1. La-Co-Ir-In compound La6CoIrIn2 [I4/mmm]: r2SCAN meta-GGA average Bader volume per La atom 27.5 Å³, average Bader volume per Co atom 20.7 Å³, average Bader volume per Ir atom 29.7 Å³, average Bader volume per In atom 53.6 Å³
2. Ni6Sb2P [P-62m]: r2SCAN meta-GGA spectral extent of optical hyperbolicity 0.00 eV, ⟨ε_2^inter⟩ (800–2500 nm) 31